1. delta-Sb2Te, Lu substituting for Sb (site 1 of 3), 1 out of 24: MACE-MPA-0 (machine-learned potential) (remark: doubtful: it includes the strain energy of another functional's geometry) substitution energy -1.11 eV
2. GaIr3Sc2 (No. 164), Zn substituting for Ga, 1 out of 6: r2SCAN+SOC (remark: doubtful: it includes the strain energy of another functional's geometry) substitution energy 0.50 eV
3. AlGaTi (No. 141), Zr substituting for Ti, 1 out of 8: DFT-LDA (remark: doubtful: it includes the strain energy of another functional's geometry) substitution energy -0.13 eV
4. CrInCuS4 (No. 74), Ag substituting for Cu, 1 out of 4: DFT (PBEsol) substitution energy 0.45 eV
5. Au8Pd3 (No. 12), Cd substituting for Au (site 3 of 4), 1 out of 24: hybrid DFT (HSE06) substitution energy -0.90 eV
6. 2H-NbSe2, Hf substituting for Nb, 1 out of 8: optB88-vdW (remark: doubtful: it includes the strain energy of another functional's geometry) substitution energy -0.81 eV
7. BiMo6Se8 (No. 148), S substituting for Se (4-fold site), 1 out of 16: DFT (PBEsol) substitution energy -0.33 eV
8. In3Te4 (No. 166), Pb substituting for In (site 1 of 2), 1 out of 12: r2SCAN+D3(BJ) substitution energy 0.15 eV
9. CoUO4 (No. 74), Cr substituting for Co, 1 out of 4: DFT (PBEsol) substitution energy -2.48 eV
10. YRhSb (F-43m), Lu substituting for Y, 1 in 8: rMS-RPBEl (remark: doubtful: it includes the strain energy of another functional's geometry) substitution energy 0.09 eV
11. Si3GeSn2 (P3m1), Pb substituting for Si (site 5 of 6), 1 in 18: TM (remark: doubtful: it includes the strain energy of another functional's geometry) substitution energy 1.07 eV
12. Bi2FeO6 (No. 136), As substituting for Bi, 1 out of 8: DFT-LDA (remark: doubtful: it includes the strain energy of another functional's geometry) substitution energy -0.84 eV
13. rock-salt SnTe, Pt substituting for Sn, 1 out of 16: SevenNet-l3i5 (machine-learned potential) substitution energy 1.06 eV
14. PdAuO2 (P63/mmc), Ga substituting for Au, 1 in 8: hybrid DFT (HSE06) substitution energy -1.43 eV
15. V2Te (No. 129), Se substituting for Te, 1 out of 8: DFT (r2SCAN) (remark: doubtful: it includes the strain energy of another functional's geometry) substitution energy -0.95 eV
16. SiO2 (No. 19), Te substituting for Si (site 1 of 2), 1 out of 8: DFT (r2SCAN) substitution energy 7.33 eV
17. ZnGeAs2 (P-4m2), Bi substituting for Ge, 1 in 8: DFT (r2SCAN) substitution energy 1.00 eV
18. alpha-V2O5 (No. 59), As substituting for O (1-fold site), 1 out of 20: DFT (PBEsol) substitution energy 2.82 eV
19. GaAl4PAs4 (P1), Si substituting for As (site 4 of 4), 1 in 12: DFT-LDA (remark: doubtful: it includes the strain energy of another functional's geometry) substitution energy 2.14 eV
20. Cu4PdSr2Sb3 (No. 21), As substituting for Sb (4-fold site), 1 out of 9: DFT-LDA (remark: doubtful: it includes the strain energy of another functional's geometry) substitution energy -0.15 eV
21. tetragonal Nb4N3, W substituting for Nb (5-fold site), 1 out of 20: r2SCAN+SOC (remark: doubtful: it includes the strain energy of another functional's geometry) substitution energy 2.04 eV
22. Sn3Rh4Ca2Sb (No. 21), Ga substituting for Sn (4-fold site), 1 out of 9: hybrid DFT (HSE06) substitution energy -0.31 eV
23. U2N2Te (No. 139), O substituting for N, 1 out of 10: MACE-MPA-0 (machine-learned potential) substitution energy -2.41 eV
24. Pd12Hf3Mg (No. 123), Zn substituting for Pd (site 1 of 5), 1 out of 24: MACE-MPA-0 (machine-learned potential) substitution energy 0.00 eV